Simulation summary

r2SCAN gives the (11-20) surface of SrZnGa (space group P63/mmc) (6.8 Å film) (remark: doubtful) a density of states within about 0.2 eV of the Fermi energy of 0.725 states/eV per atom. LDA predicts that the (010) surface of TiRh2 (space group Pnma) (8.2 Å film) has a density of states within about 0.2 eV of the Fermi energy of 0.797 states/eV per atom. vdW-DF-cx gives the (11-20) surface of CoCu2Al3 (space group P3m1) (4.1 Å film) a density of states within about 0.2 eV of the Fermi energy of 0.708 states/eV per atom, a spin polarisation near the Fermi level of -34.95 % and a largest single-site spin moment (m_max) of 1.425 Bohr magnetons. r2SCAN gives a (100)-oriented film of Fe4Pd4Ni5 intermetallic (≈9-Å-thick layer with the outermost Fe substituted by Mn, indices in the ordered crystal's lattice basis) a density of states within about 0.2 eV of the Fermi energy of 0.627 states/eV per atom, a spin polarisation near the Fermi level of -61.65 % and a largest single-site spin moment (m_max) of 4.162 Bohr magnetons. r2SCAN+rVV10 predicts that a (11-20) slab of RhNiSi4 (rhodium nickel silicide) (space group R-3m) (3.9 Å thick film) has a density of states within about 0.2 eV of the Fermi energy of 0.405 states/eV per atom. r2SCAN predicts that a (11-20) slab of hafnium(III) nitride (space group P63/mmc) (7.9 Å thick film) has a density of states within about 0.2 eV of the Fermi energy of 0.287 states/eV per atom. PBEsol gives the (100) surface of Ag5Ga4 (space group I4/mmm) (9.9 Å film) (remark: doubtful) a density of states within about 0.2 eV of the Fermi energy of 0.289 states/eV per atom. r2SCAN gives the (110) surface of Pd3Se (space group Cmcm) (9.1 Å film) a density of states within about 0.2 eV of the Fermi energy of 0.598 states/eV per atom. LDA gives a (110) slab of MgRuGa intermetallic (space group I4mm) (9.0 Å thick film) a density of states within about 0.2 eV of the Fermi energy of 0.728 states/eV per atom. r2SCAN predicts that the (10-11) surface of Y4Ir2Pd (space group R-3m) (8.2 Å film) has a density of states within about 0.2 eV of the Fermi energy of 0.788 states/eV per atom. PBEsol predicts that the (100) surface of Y2RhSn (space group P21/m) (11.6 Å film) has a density of states within about 0.2 eV of the Fermi energy of 0.739 states/eV per atom. HSE06 gives a (10-10) slab of Fe6SiGe2 (space group P-62m) (11.2 Å thick film) a density of states within about 0.2 eV of the Fermi energy of 0.313 states/eV per atom, a spin polarisation near the Fermi level of -12.04 % and a largest single-site spin moment (m_max) of 3.040 Bohr magnetons.